compound, functional, remark, "reaction energy E_rxn, non-interacting separate adsorbates [eV]"
the reaction CH3O* → CH3* + O* on Al-terminated Ni2Al3(10-11), optB88-vdW//rev-vdW-DF2, not checked against measurements, -1.63